With r²SCAN, we obtain for a complex of one oxygen vacancy and added NH near the boundary between an amorphous SiO₂ film and the underlying amorphous InGaZnO₄ (atomistic model 2) (within non-crystalline InGaZnO₄, 2.3 Å from interface no. 1) (remark: one site in one model; the passivant doesn't stay bonded at the defect; the defect moves or rebonds away from this site; this method missed its lab check) an O-H bond length, charge state +5 of 0.982 Å, a harmonic O-H stretch frequency at charge +5 of 3433 cm^-1, an anharmonic O-H stretch LVM frequency, charge state +5 of 3183 cm^-1, a harmonic O-D stretch wavenumber at charge state +5 of 2499 cm^-1 and an anharmonic O-D stretch wavenumber at charge state +5 of 2367 cm^-1.